Simulation summary

Compound & Symmetry & Case & Theory & Result \\
\hline
Cu6InSn & Fm-3m & on the lattice of Ag6InSn & WC & near-Fermi-level density of states (DOS, window half-width ≈ 0.2 eV) 0.384 states/eV per atom \\
YTi2Fe3 & P4/mmm, #123 & - & r2SCAN & near-Fermi-level density of states (DOS, window half-width ≈ 0.2 eV) 0.443 states/eV per atom \\
SrCaSi4 & I-4m2 & - & SOGGA & near-Fermi-level density of states (DOS, window half-width ≈ 0.2 eV) 0.270 states/eV per atom \\
Hf2SnSe4Te2 & P3m1, #156 & at the lattice parameters of Hf2TiSe4Te2 & PBEsol & near-Fermi-level density of states (DOS, window half-width ≈ 0.2 eV) 0.232 states/eV per atom \\
Zr3AgZn2 & P4/mmm, #123 & - & r²SCAN+rVV10 & near-Fermi-level density of states (DOS, window half-width ≈ 0.2 eV) 0.587 states/eV per atom \\
A15 V3Pd & Pm-3n, #223 & - & optPBE-vdW & near-Fermi-level density of states (DOS, window half-width ≈ 0.2 eV) 1.666 states/eV per atom \\
TiZr3Ga2 & Fmm2, #42 & at the lattice parameters of HfZr3Ga2 & r2SCAN & near-Fermi-level density of states (DOS, window half-width ≈ 0.2 eV) 1.041 states/eV per atom; free-carrier plasma energy averaged over all directions 3.578 eV; direction-averaged ρλ 13.04 10⁻¹⁶ Ω m² \\
HfTaCSb & P6_3mc, #186 & at the lattice parameters of HfZrCSb & HISS+SOC & near-Fermi-level density of states (DOS, window half-width ≈ 0.2 eV) 0.281 states/eV per atom \\
Ir2PtCuAl4 & C222, #21 & - & r²SCAN+SOC & near-Fermi-level density of states (DOS, window half-width ≈ 0.2 eV) 0.306 states/eV per atom \\
Ti2MoAu & P4/mmm, #123 & - & r2SCAN & near-Fermi-level density of states (DOS, window half-width ≈ 0.2 eV) 0.799 states/eV per atom; average Fermi velocity 3.385 10⁵ m/s; free-carrier plasma energy averaged over all directions 4.395 eV; unscreened plasma energy in the basal plane 4.543 eV; free-carrier plasma energy in the c direction 4.085 eV; direction-averaged ρλ 10.52 10⁻¹⁶ Ω m² \\
Ti2Rh & I4/mmm, #139 & - & r2SCAN & near-Fermi-level density of states (DOS, window half-width ≈ 0.2 eV) 0.433 states/eV per atom; average Fermi velocity 4.308 10⁵ m/s \\
MgZrRuRh & P4mm, #99 & - & r2SCAN & near-Fermi-level density of states (DOS, window half-width ≈ 0.2 eV) 0.404 states/eV per atom; average Fermi velocity 5.695 10⁵ m/s; free-carrier plasma energy averaged over all directions 4.979 eV; unscreened plasma energy in the basal plane 4.836 eV; free-carrier plasma energy in the c direction 5.252 eV; direction-averaged ρλ 12.80 10⁻¹⁶ Ω m² \\